At the RPBE on r2SCAN geometries level, Cd migration by the vacancy mechanism in NiAl (Pm-3m) (on Ni's site, paired with a vacancy of Ni) (remark: not checked against measurements; an upper bound; activation energies built on it missed their lab check) shows a migration barrier in all three dimensions of 2.41 eV and an E$_{saddle}$,max (solute hops) − E$_{min}$ (solute–vacancy pair) of 1.09 eV.
At the RPBE on r2SCAN geometries level, Zn migration by the vacancy mechanism in Ni2Al3 (P-3m1) (on Ni's site, paired with a vacancy of Ni) (remark: not checked against measurements; an upper bound; activation energies built on it missed their lab check) shows an in-plane migration barrier, (001) plane of 2.62 eV, an upper bound on the migration barrier for three-dimensional diffusion of 2.65 eV and an E$_{saddle}$,max (solute hops) − E$_{min}$ (solute–vacancy pair) of 1.39 eV.
According to HSE06, interstitial vanadium diffusion in zinc-blende SiGe (F$\bar{4}$3m) (an ordered alloy, path: the lowest for long-range travel, charge 0) (remark: a change of spin could lower the barrier; not checked against measurements) has a migration barrier of 1.28 eV, a migration volume (positive if pressure raises the barrier) of 12.0 Å³, a strain derivative of the migration barrier for biaxial strain in the (001) plane (tensile positive), minimum over orientations of -94 meV/%, a strain derivative of the migration barrier for biaxial strain in the (001) plane (tensile positive), maximum over orientations of -72 meV/%, a minimum strain derivative of the migration barrier over orientations, uniaxial stress along [110] (tensile strain positive) of -68 meV/% and an upper limit over orientations of the slope of hopping barrier versus tensile strain, uniaxial loading along [110] of -11 meV/%.
At the PBEsol on r2SCAN geometries level, In diffusion via vacancies in cubic RhAl (Pm$\bar{3}$m) (substitutional on the Rh site, paired with V_Rh) (remark: not checked against measurements; an upper bound; activation energies built on it missed their lab check) shows a migration barrier in all three dimensions of 3.43 eV and an E$_{saddle}$,max (solute hops) − E$_{min}$ (solute–vacancy pair) of 1.03 eV.
According to PBEsol on r2SCAN geometries, interstitial Pd (Pd$_\text{i}$) diffusion in hexagonal MoP (P$\bar{6}$m2) (remark: not checked against measurements) has a migration barrier E$_{m}$ (∥ [001]) of 1.81 eV, a migration barrier in all three dimensions of 1.81 eV and a dissolution energy of Pd at the rate-limiting saddle point (reference: bulk palladium) of 6.85 eV.
According to DD-PBE0, diffusion of the O self-interstitial in bulk rock-salt MgO (q = 0 e) (remark: the same calculation in r2SCAN missed its lab check) has a migration energy of 1.71 eV.
At the optB86b-vdW on r2SCAN geometries level, W diffusion via vacancies in cubic RuSi (Pm$\bar{3}$m) (substitutional on the Ru site, paired with V_Ru) (remark: not checked against measurements; activation energies built on it missed their lab check) shows a migration barrier in all three dimensions of 3.45 eV and an E$_{saddle}$,max (solute hops) − E$_{min}$ (solute–vacancy pair) of 3.45 eV.
According to r2SCAN, Mo diffusion via vacancies in hexagonal NbSi$_{2}$ (P6$_{2}$22) (substitutional on the Nb site, paired with V_Nb) (remark: not checked against measurements; an upper bound; activation energies built on it missed their lab check) has a migration barrier E$_{m}$ (∥ [001]) of 5.20 eV, an upper bound on the migration barrier for three-dimensional diffusion of 5.30 eV and an E$_{saddle}$,max (solute hops) − E$_{min}$ (solute–vacancy pair) of 5.17 eV.